[DFT (r2SCAN)] Fe2Li2OSe3 (Pc): current spin polarization along the optimal direction = 0.0 %, max. AM spin splitting = 0.00 eV, average altermagnetic spin splitting = 0.000 eV, energy by which the lowest altermagnetic ordering is favored over its best non-AM competitor = -158.4 meV per magnetic atom
[DFT (r2SCAN)] intermetallic YCoGa (Pnma): current spin polarization along the optimal direction = 16 %, max. AM spin splitting = 0.34 eV, average altermagnetic spin splitting = 0.046 eV, energy by which the lowest altermagnetic ordering is favored over its best non-AM competitor = 17.7 meV per magnetic atom
[r2SCAN+U] NiSO4·H2O (C2/c): current spin polarization along the optimal direction = 0.0 %, max. AM spin splitting = 0.00 eV, average altermagnetic spin splitting = 0.000 eV, energy by which the lowest altermagnetic ordering is favored over its best non-AM competitor = -1.5 meV per magnetic atom
[r2SCAN+U] TbFe3(BO3)4 (R32): current spin polarization along the optimal direction = 0.0 %, max. AM spin splitting = 0.00 eV, average altermagnetic spin splitting = 0.000 eV
[DFT (r2SCAN)] barium ruthenate (P6_3/mmc): current spin polarization along the optimal direction = 0.0 %, max. AM spin splitting = 0.00 eV, average altermagnetic spin splitting = 0.000 eV, energy by which the lowest altermagnetic ordering is favored over its best non-AM competitor = -98.5 meV per magnetic atom
[r2SCAN+U] MnFeF5 (manganese iron fluoride) (C2/c): current spin polarization along the optimal direction = 0.0 %, max. AM spin splitting = 0.00 eV, average altermagnetic spin splitting = 0.000 eV, energy by which the lowest altermagnetic ordering is favored over its best non-AM competitor = -1.4 meV per magnetic atom
[DFT (r2SCAN)] NaPr2OsO6 (sodium praseodymium osmium oxide) (P2_1/c): current spin polarization along the optimal direction = 0.0 %, max. AM spin splitting = 0.00 eV, average altermagnetic spin splitting = 0.000 eV, energy by which the lowest altermagnetic ordering is favored over its best non-AM competitor = -0.6 meV per magnetic atom
[r2SCAN+U] cobalt sulfate (Cmcm): current spin polarization along the optimal direction = 0.0 %, max. AM spin splitting = 0.00 eV, average altermagnetic spin splitting = 0.000 eV, energy by which the lowest altermagnetic ordering is favored over its best non-AM competitor = -1.2 meV per magnetic atom
[r2SCAN+U] Fe2TiO5 (C2/c): current spin polarization along the optimal direction = 0.0 %, max. AM spin splitting = 0.00 eV, average altermagnetic spin splitting = 0.000 eV, energy by which the lowest altermagnetic ordering is favored over its best non-AM competitor = -18.4 meV per magnetic atom
[r2SCAN+rVV10] Fe2VS4 (iron vanadium sulfide) (Cc): current spin polarization along the optimal direction = 0.0 %, max. AM spin splitting = 0.00 eV, average altermagnetic spin splitting = 0.000 eV, energy by which the lowest altermagnetic ordering is favored over its best non-AM competitor = -0.8 meV per magnetic atom
[DFT (r2SCAN)] K3ReH6 (Fm-3m): current spin polarization along the optimal direction = 0.0 %, max. AM spin splitting = 0.00 eV, average altermagnetic spin splitting = 0.000 eV
[r2SCAN+U] Li6VCl8 (lithium vanadium chloride) (Fm-3m): current spin polarization along the optimal direction = 0.0 %, max. AM spin splitting = 0.00 eV, average altermagnetic spin splitting = 0.000 eV
[r2SCAN+rVV10] LiFeScS3 (lithium iron scandium sulfide) (C2/m): current spin polarization along the optimal direction = 0.0 %, max. AM spin splitting = 0.00 eV, average altermagnetic spin splitting = 0.000 eV
[r2SCAN+U] K2FeF5 (potassium iron fluoride) (C2/m): current spin polarization along the optimal direction = 0.0 %, max. AM spin splitting = 0.00 eV, average altermagnetic spin splitting = 0.000 eV
[DFT (r2SCAN)] NiOsS4 (nickel osmium sulfide) (P2_1/c): current spin polarization along the optimal direction = 0.0 %, max. AM spin splitting = 0.00 eV, average altermagnetic spin splitting = 0.000 eV, energy by which the lowest altermagnetic ordering is favored over its best non-AM competitor = -11.6 meV per magnetic atom
[DFT (r2SCAN)] Mn2AsF (P-6m2): current spin polarization along the optimal direction = 0.0 %, max. AM spin splitting = 0.15 eV, energy by which the lowest altermagnetic ordering is favored over its best non-AM competitor = 6.4 meV per magnetic atom
[r2SCAN+rVV10] iron(III) tantalate (P2/c): current spin polarization along the optimal direction = 0.0 %, max. AM spin splitting = 0.00 eV, average altermagnetic spin splitting = 0.000 eV
[DFT (r2SCAN)] wurtz-kesterite SnCoLi2S4: current spin polarization along the optimal direction = 0.0 %, max. AM spin splitting = 0.00 eV, average altermagnetic spin splitting = 0.000 eV, energy by which the lowest altermagnetic ordering is favored over its best non-AM competitor = -1.4 meV per magnetic atom
[r2SCAN+U] CoSeO4·H2O (C2/c): current spin polarization along the optimal direction = 0.0 %, max. AM spin splitting = 0.00 eV, average altermagnetic spin splitting = 0.000 eV, energy by which the lowest altermagnetic ordering is favored over its best non-AM competitor = -4.1 meV per magnetic atom
[DFT (r2SCAN)] CeFeSi (cerium iron silicide) (I4_1md): current spin polarization along the optimal direction = 0.0 %, max. AM spin splitting = 0.00 eV, average altermagnetic spin splitting = 0.000 eV, energy by which the lowest altermagnetic ordering is favored over its best non-AM competitor = -5.7 meV per magnetic atom
[r2SCAN+rVV10] 2H-barium manganite (P6_3/mmc): current spin polarization along the optimal direction = 0.0 %, max. AM spin splitting = 0.00 eV, average altermagnetic spin splitting = 0.000 eV, energy by which the lowest altermagnetic ordering is favored over its best non-AM competitor = -1.8 meV per magnetic atom
[r2SCAN+U] NiFeO5As (P-1): current spin polarization along the optimal direction = 0.0 %, max. AM spin splitting = 0.00 eV, average altermagnetic spin splitting = 0.000 eV
[DFT (r2SCAN)] TiFeGe (titanium iron germanide) (P-62m): current spin polarization along the optimal direction = 0.0 %, max. AM spin splitting = 0.00 eV, average altermagnetic spin splitting = 0.000 eV
[r2SCAN+U] NiBa2TeO6 (R-3m): current spin polarization along the optimal direction = 0.0 %, max. AM spin splitting = 0.00 eV, average altermagnetic spin splitting = 0.000 eV